First-principles data

Calculations on the La<sub>Zr</sub>-Sr<sub>Hf</sub> associate in Hf1 O4 Zr1 (space group No. 7) (an ordered alloy) with HSE06 hybrid DFT (remark: the host may rearrange around La_Zr–Sr_Hf(+2); shallow levels aren't counted) yield a highest stable charge of 2 e.